Calculated properties

- GeSb2Se2Te2 (#160), two-dimensional structure, 1-layer-thick film: LDA+SOC (remark: doubtful: it includes the strain energy of another functional's geometry) formation energy per atom -0.10 eV per atom
- Ga3Al2AsSb4 (#8): GGA-PBEsol formation energy per atom -0.15 eV per atom
- TiWSi4 (#22): optB88-vdW (remark: doubtful: it includes the strain energy of another functional's geometry) formation energy per atom -0.22 eV per atom
- ordered W0.5Mo0.5N (#194): GGA-PBE (remark: doubtful: it includes the strain energy of another functional's geometry) formation energy per atom -0.34 eV per atom
- Ni4AuCuSn2 (#166): AM05 (remark: doubtful: it includes the strain energy of another functional's geometry) formation energy per atom -0.11 eV per atom
- Be6ZnCdO8 (#44): GGA-PBEsol formation energy per atom -2.23 eV per atom
- PtPdNi2Si2Ge2 (Pm): LDA (remark: doubtful: it includes the strain energy of another functional's geometry) formation energy per atom -0.51 eV per atom
- GeSi3C3Sn (#156): GGA-PBE formation energy per atom 0.33 eV per atom